PBE predicts that Al$_2$Ge$_3$Li$_2$O$_{12}$Si in P1, triclinic has a heat of formation of -2.26 eV per atom.